Computed values

Al-site Si in the Σ5 (210)/[001] symmetric tilt GB of RuAl with the CsCl structure, segregant areal density 0.84 nm^-2 by r2SCAN -> minimum Si-Ru distance 2.36 Å, minimum Si-Al distance 2.65 Å, normal expansion relative to the clean grain boundary -0.01 Å
amorphous In-Ga-Zn oxide (In:Ga:Zn = 5:1:6), In atom (bonded to 6 O; 3.15 Å from the defect) at interstitial H (charge +1; as a hydroxyl; nearest metals Zn at 2.3 Å, In at 2.4 Å, In at 2.5 Å, Zn at 2.6 Å and In at 3.0 Å) by LAK on r2SCAN geometries (remark: such values missed their lab check, which had only other elements; a learned potential made the glass) -> ¹¹⁵In C_Q -148 MHz
MgO, fluorine atom occupying an oxygen lattice site adjacent to a boron atom occupying a magnesium lattice site, ground-state structure at each charge state q by HSE06 (remark: not checked against measurements) -> change in charged-state formation energy at E_F = VBM, q = +2, hydrostatic ΔV/V = -1.5% 82 meV, change in charged-state formation energy at E_F = VBM, q = +2, hydrostatic ΔV/V = +1.5% -89 meV, strain-induced change in formation energy of the defect in charge state +2 with the Fermi level at the valence band maximum, most favourable orientation, (001) biaxial strain of -2% 180 meV, strain-induced change in formation energy of the defect in charge state +2 with the Fermi level at the valence band maximum, most favourable orientation, (001) biaxial strain of +2% -191 meV, E_form(ε = -1%) − E_form(ε = 0), uniaxial σ ∥ [110], q = +2, E_F = E_V, lowest-energy orientation 70 meV, E_form(ε = +1%) − E_form(ε = 0), uniaxial σ ∥ [110], q = +2, E_F = E_V, lowest-energy orientation 16 meV
monoclinic HfO2 (P21/c) alloyed with Ti at 9.38% of the metal sites, no applied stress, one SQS realization with cell contents Hf29Ti3O64 by HSE06 on r2SCAN+rVV10 geometries (remark: not checked against measurements) -> highest occupied level relative to that of the polar Pca2_1 phase, aligned at the anions 0.05 eV, CBM relative to the polar Pca21 phase's CBM, anion-aligned 0.00 eV
Sn (single atom) / free-standing pristine 1L 1H-MoTe2, at its adsorption site by r2SCAN+rVV10 -> net Bader charge of Sn 0.15 e, Hirshfeld magnetic moment of Sn 1.36 μ_B, total spin moment M_tot 2 μ_B, shortest Sn-Te distance 2.83 Å
oxygen-deficient Sc-doped rutile TiO2 (2 Ti-site Sc and 1 O vacancy in 8 f.u.), lowest-energy configuration found, (001) film under +2% biaxial strain, space group Imm2, ideal rutile axes with a ≤ b by r2SCAN+rVV10 (remark: this method missed its lab check; r2SCAN+rVV10 missed a lab check of how strain shifts anatase's soft mode; undoped rutile TiO2 comes out much too soft) -> frequency of the soft mode polarized along a 92 cm^-1, ω_soft (E ∥ b) 92 cm^-1, wavenumber of the soft transverse optical phonon polarised along c 272 cm^-1, fractional soft-mode contribution to ε_ion along a 0.11, proportion of the ionic dielectric response along b arising from the soft phonon 0.11, Δε_soft/ε_ion along c 0.48
bare Mo(110) against amorphous Si3N4 having 4.3 NH2 and 4.3 NH sites per nm², initial uptake of Mo(CO)6 after the inhibitor aniline (100 Pa; a full layer wherever it stays), precursor pressure of 10 Pa by transition-state theory on r2SCAN+rVV10 (no better than guessing on published processes) (remark: this method missed its lab check on sticking probabilities; first steps on ideal surfaces, not a film's selectivity; one patch of a glass that a learned potential made; the slab has a lower form; this approach missed its lab check on selectivity; uptake on Mo(110) may be too low) -> log10(R_Mo(110)/R_Si3N4) for uptake at 150 °C -4.9, log10(R_Mo(110)/R_Si3N4) for uptake at 250 °C -4.6, log10(R_Mo(110)/R_Si3N4) for uptake at 350 °C -4.4
Co in #225, one nitrogen atom captured by a single vacancy, ferromagnetic state, N–Co coordination number 5 by RPBE -> N Bader charge -1.03 e, V_Bader(N) 8.7 Å3, atomic magnetic moment of nitrogen 0.06 μ_B, defect-induced change in the total magnetic moment -4.3 μ_B